HN(CH3)2 adsorbed on the Ir(111) surface / rev-vdW-DF2 / minimum adsorbate–surface N–Ir distance 2.19 Å / C–N bond distance in the adsorbate 1.48 Å